Calculated properties

formula & case & functional & remark & result \\
\hline
polar orthorhombic Hf0.5Zr0.5O2 (space group 29) with cation-site Sr at 3.12% and compensating O vacancies on 1.56% of the O sublattice & (001) layer biaxially strained by +1%, one Zr16Hf15SrO63 quasirandom cell, no configurational averaging & GGA-PBEsol & not checked against measurements & ε_r^S (static, mean) 25.6; clamped out-of-plane dielectric constant of the film (static) 26.5; mean electronic dielectric constant 5.26; low-frequency dielectric constant along [100], the long axis, at constant strain 22.4; ε_22^S (static) 28.1; clamped static relative permittivity along the polar axis c 26.5 \\
yttrium and niobium co-doped ZrO2, monoclinic P21/c polymorph, 12.5% and 12.5% of cation sites respectively & cell and ions relaxed to zero stress, single Zr24Y4Nb4O64 SQS cell & HSE & - & ε_r^S (static, mean) 20.7; lowest principal static dielectric constant at constant strain 16.9; ε_2^S (static, ε_1^S ≤ ε_2^S ≤ ε_3^S, principal values) 21.4; largest principal static ε_r at constant strain 23.8 \\
Mg/W co-doped tetragonal ZrO2 (P42/nmc) with 3.12% Mg and 3.12% W on the cation sites & cell and ions relaxed to zero stress, single Zr30MgWO64 SQS cell & r2SCAN+rVV10 & this method missed its lab check & ε_r^S (static, mean) 49.7; lowest principal static dielectric constant at constant strain 19.3; ε_2^S (static, ε_1^S ≤ ε_2^S ≤ ε_3^S, principal values) 61.4; largest principal static ε_r at constant strain 68.4 \\
monoclinic (P21/c) Hf0.5Zr0.5O2 with Al on 6.25% of the cation sites and compensating vacancies on 1.56% of the O sites & clamped to the polar phase's (001) plane at +2% biaxial strain, in its own lowest orientation, one quasi-random Hf15Zr15Al2O63 cell & GGA-PBEsol & not checked against measurements & ε_r^S (static, mean) 18.9; ε_r,⊥ (static, clamped), long axis and twofold axis in the film's plane 21.3; mean electronic dielectric constant 4.99; lowest principal static dielectric constant at constant strain 16.1; ε_2^S (static, ε_1^S ≤ ε_2^S ≤ ε_3^S, principal values) 19.0; largest principal static ε_r at constant strain 21.5 \\
polar orthorhombic HfO2 (space group 29) with cation-site Sc at 6.25% and compensating O vacancies on 1.56% of the O sublattice & (111) layer biaxially strained by +3%, one Hf30Sc2O63 quasirandom cell, no configurational averaging & DFT-LDA & not checked against measurements & ε_r^S (static, mean) 26.2; clamped out-of-plane dielectric constant of the film (static) 24.5; mean electronic dielectric constant 5.10; low-frequency dielectric constant along [100], the long axis, at constant strain 21.0; ε_22^S (static) 27.8; clamped static relative permittivity along the polar axis c 29.9 \\
t-HfO2:Er (P42/nmc) with 6.25% Er on the cation sublattice and 1.56% charge-compensating V_O on the O sublattice & on a (001) polar-phase template at 0% epitaxial strain, in its own energetically favored orientation, one Hf30Er2O63 quasirandom configuration & DFT-LDA & the same calculation in r2SCAN+rVV10 missed its lab check; the tetragonal cell is distorted, and is tetragonal only on average; linear only in small fields & ε_r^S (static, mean) 33.1; zero-frequency out-of-plane permittivity, strain-clamped, with in-plane fourfold axis 37.2; lowest principal static dielectric constant at constant strain 21.0; ε_2^S (static, ε_1^S ≤ ε_2^S ≤ ε_3^S, principal values) 33.3; largest principal static ε_r at constant strain 45.0 \\
La/Ta co-doped tetragonal HfO2 (P42/nmc) with 12.5% La and 12.5% Ta on the cation sites & cell and ions relaxed to zero stress, single Hf24La4Ta4O64 SQS cell & GGA-PBEsol & the same calculation in r2SCAN+rVV10 missed its lab check; the tetragonal cell is distorted, and is tetragonal only on average & ε_r^S (static, mean) 35.6; lowest principal static dielectric constant at constant strain 23.3; ε_2^S (static, ε_1^S ≤ ε_2^S ≤ ε_3^S, principal values) 40.3; largest principal static ε_r at constant strain 43.2 \\
Pca2_1 ZrO2:Ge with 6.25% Ge on the cation sublattice and 1.56% uncompensated O vacancies on the O sublattice & cell and ions relaxed to zero stress, single Zr30Ge2O63 SQS cell & DFT-LDA & not checked against measurements & ε_r^S (static, mean) 27.8; mean electronic dielectric constant 5.53; low-frequency dielectric constant along [100], the long axis, at constant strain 26.5; ε_22^S (static) 27.8; clamped static relative permittivity along the polar axis c 29.0 \\
TiO2 in its rutile form & (101) film at +0.5% biaxial strain, space group P1, the ideal rutile cell's axes, single domain at 0 K and fixed strain & GGA-PBEsol & the same calculation in r2SCAN+rVV10 missed its lab check; its symmetry isn't settled; undoped rutile TiO2 comes out much too soft & average static dielectric constant 418; out-of-plane static κ 550; a-axis static dielectric constant 239; static dielectric constant along b 243; static dielectric constant along c 770 \\
rutile TiO2 codoped with 1 Al_Ti and 1 Ta_Ti per 8 f.u. & (101) film with in-plane lattice fixed to SnO2, most favorable arrangement found, P1 symmetry, in the ideal rutile frame, one domain, fixed-cell response at 0 K & r2SCAN+rVV10 with PBEsol's Born charges and ε∞ & this method missed its lab check; a very soft mode makes the permittivity uncertain normal to the film; for one orientation of the dopants; the cell is polar, so this may be a frozen ferroelectric's response; undoped rutile TiO2 comes out much too soft & average static dielectric constant 132; out-of-plane static κ 97.3; a-axis static dielectric constant 177; static dielectric constant along b 131; static dielectric constant along c 89.0 \\
monoclinic (P21/c) ZrO2 & clamped to the polar phase's (011) plane at +3% biaxial strain, in its own lowest orientation & DFT-LDA & not checked against measurements & ε_r^S (static, mean) 21.5; static permittivity normal to the film (at fixed strain, with its long axis at about 45° to the film's normal, its twofold axis in the film's plane and the normal within its obtuse angle) 22.0; mean electronic dielectric constant 5.52; lowest principal static dielectric constant at constant strain 18.5; ε_2^S (static, ε_1^S ≤ ε_2^S ≤ ε_3^S, principal values) 22.7; largest principal static ε_r at constant strain 23.4 \\
rutile TiO2 with 3 Ti replaced by Sn in a supercell of 8 formula units & one quasi-random cell, stress-free, space group Imm2, the ideal rutile cell's axes a ≤ b, single domain at 0 K and fixed strain & DFT-LDA & the same calculation in r2SCAN+rVV10 missed its lab check; functionals give different space groups; the cell is polar, so this may be a frozen ferroelectric's response; undoped rutile TiO2 comes out much too soft & average static dielectric constant 53.1; a-axis static dielectric constant 57.1; static dielectric constant along b 57.1; static dielectric constant along c 45.1 \\